[r²SCAN+SOC] zircon-type ScVO4 [I41/amd], W substituting for V, 1 in 6 (remark: doubtful: it includes the strain energy of another functional's geometry): substitution energy E_sub = 2.5 eV
[r²SCAN+D4] monoclinic BaK₂S₄Th [P2/m, #10], substitutional bromine on the sulfur site (Br_S) (next to 2 Ba, 3 K and 1 Th), 1 in every 16 substituted: substitution energy E_sub = 0.7 eV
[PBEsol] monoclinic Al₈Pd₄Sr [C2/m, #12], substitutional gold on the palladium site (Au_Pd), 1 in every 8 substituted: substitution energy E_sub = 0.8 eV
[PET-OMat-S (machine-learned potential)] tetragonal FeGe₂ [I4/mcm, #140], substitutional sodium on the germanium site (Na_Ge), 1 in every 16 substituted: substitution energy E_sub = 0.9 eV
[r2SCAN] rhombohedral Cd₆S₄Se₃Zn [R3m, #160], substitutional arsenic on the sulfur site (As_S) (site 3 of 4), 1 in every 12 substituted: substitution energy E_sub = 2.5 eV
[PBEsol] trigonal AgCuMg₃Y₃Zn [P3, #143], substitutional tin on the zinc site (Sn_Zn), 1 in every 6 substituted: substitution energy E_sub = -1.2 eV
[r2SCAN] orthorhombic CuO₃Sr₂ [Immm, #71], substitutional bismuth on the copper site (Bi_Cu), 1 in every 5 substituted: substitution energy E_sub = 1.4 eV
[r²SCAN+SOC] tetragonal BaGa₂Pt₂ [I4/mmm, #139], substitutional strontium on the barium site (Sr_Ba), 1 in every 5 substituted (remark: doubtful: it includes the strain energy of another functional's geometry): substitution energy E_sub = -0.2 eV
[HSE06] cubic K3Bi [Fm-3m], Sb substituting for Bi, 1 in 8: substitution energy E_sub = -0.1 eV
[r2SCAN] Sc2C [P-3m1], Cd substituting for Sc, 1 in 18: substitution energy E_sub = 1.4 eV
[HSE06] cubic Al₇Ni [Fm-3m, #225], substitutional silicon on the aluminum site (Si_Al) (next to 12 Al), 1 in every 28 substituted: substitution energy E_sub = 0.3 eV
[r2SCAN] anatase TiO2 [I41/amd], Bi substituting for Ti, 1 in 10: substitution energy E_sub = 8.3 eV